Computed values

[PBEsol] CaHfO3 in R-3c: energy relative to the Imma phase = 7.08 meV atom⁻¹